Simulation summary

r²SCAN+rVV10 predicts that a surface Ir atom (bonded to H and 9 Ir; 1.2 Å below the adsorbate-free surface's top heavy atom) beside intact adsorbed SiH2Cl2 on Ir(111) slab with a p(2×2) array of O adatoms in threefold fcc positions (¼ monolayer) (at a coverage of 0.98/nm²) (remark: at best metastable, as a reacted form is lower) has an iridium–hydrogen bond length of 1.75 angstrom, a length of the shortest iridium–iridium bond of 2.72 angstrom and a maximum bond distance r_max(Ir–Ir) of 2.73 angstrom.